Crystal  Space group  Theory  Formation energy [eV/atom]  measured
γ-lead tetragermanate  -  r2SCAN  -1.7  -
BaLa2O4  Pnma  r2SCAN  -3.4  -
TiFe₁₄Si  Cmmm, orthorhombic  r2SCAN  -0.1  -
CrB-type vanadium monoboride  -  PBEsol  -0.9  formation enthalpy -138.49 kJ/mol (298 K)
Rb₄CuSi₂O₇  P1̄, triclinic  r²SCAN+U  -2.3  -
C15 LuFe₂  -  r2SCAN  -0.1  -
K₂ThMo₃O₁₂  C2/c, monoclinic  r2SCAN  -2.6  -
Cd3PI3  Pm  r2SCAN  -0.5  -
Cu3PSe2S2  Pmn21  r2SCAN  -0.3  -
CuNi₂SeO₆  P1, triclinic  r²SCAN+U  -0.9  -
Ba7Bi3O2  I4/mmm  rev-vdW-DF2  -1.6  -
Tm4Mo4O11  Pbam  r²SCANh  -3.0  -